formula; symmetry; functional; remark; calculated band gap [eV]; experiment
LiSe2Y; R-3m; HSE06; -; 2.4; -
SrZn(CN2)2; Cmcm; HSE06; -; 4.3; -
Fe2RhPt4Cu; P4mm; HSE06; -; 0.0; -
AgGaS2; Pmn21; HSE06; -; 0.7; AgGaS2 (chalcopyrite, I-42d): band gap 2.68 eV
La2Co3ZnGe4; P-4m2; r2SCAN; -; 0.0; -
Ce3N8NdSm4; R-3m; HSE06; 4f levels left out; 0.0; -
B2Li3LuO6; P21/c; HSE06; -; 6.6; -
Br3NbS; C2/c; r2SCAN+rVV10; -; 1.1; -
Mg(OH)F; P212121; r2SCAN; -; 6.5; -
LiCuAu2; P4/mmm; HSE06; -; 0.0; -
AlClO; Pca21; HSE06; -; 5.6; -
Sr2YIrO6; P21/c; HSE06; -; 0.9; -